DFT (r2SCAN) gives Sc2PdZn (Fm-3m) an atomic volume of 18.2 Å3/atom.